- gas-phase ion-pair production with cation rearrangement (e⁻ + SnCl3(OSiH3) → SnCl3⁻ + SiH3O⁺ + e⁻): r²SCAN-D4//ωB97X-D3(BJ) (remark: not checked against measurements) thermochemical threshold E_th(0 K) 5.96 eV
- wurtzite ZnO (P6_3mc), Mn_Zn, charge +2, spin 3/2, about Cs symmetry, nucleus: Zn with 4 O at 1.93 to 2.13 Å, 3.32 Å from the atom with the most spin, mean of 2 alike: PBEsol on HSE06 geometries (remark: the isotropic part lacks core polarization) isotropic part of the zinc-67 hyperfine coupling 3.41 MHz, axial component (A∥ − A_iso)/2 of the ⁶⁷Zn hyperfine tensor 0.29 MHz
- bromellite (BeO), V_Be–H_i center, charge -1, atom: O with 1 H at 1.00 Å and 3 Be at 1.68 Å, 1.0 Å from the defect: r2SCAN ground-state q_Bader(O) -1.61 e, O Bader charge variation ΔQ with respect to the perfect lattice 0.11 e
- free-standing (110) slab of tetragonal (P42/nmc) ZrO2 with 4 cation layers, hkl in the 3.6 × 3.6 × 5.2 Å cell setting, 2 H2O/26 Å² adsorbed on each face: LDA on r²SCAN+rVV10 geometries (remark: not checked against measurements) E_rel w.r.t. monoclinic P21/c bulk and H2O(g) at 0 K -204.8 meV per cation, bulk energy of the parent phase with respect to monoclinic P21/c bulk 54.7 meV per cation